* LaN2 (space group C2/c): r2SCAN-L mean density of states in a window of roughly ±0.2 eV centred on E_F 0.549 states/eV per atom
* K2NiF4-type Ba2SnO4, Li_{Sn}, 1 in every 5 substituted: r²SCAN M_tot per cell 3 Bohr magnetons, maximum atom-resolved spin moment 0.709 Bohr magnetons
* KHgSe, (001) film, about 7 Å thick (on the ordered crystal's own axes), with Cs for the outermost K: PBEsol average distance from each atom to its closest neighbor 2.959 Å, thickness between the outermost atoms 5.157 Å, substituent–host nearest-neighbor distance in the film 3.372 Å
* MgPb4S4Se (space group Imm2), (100)-oriented surface, 8.1-Å-thick slab: HSE06 valence band maximum below the vacuum level 4.92 eV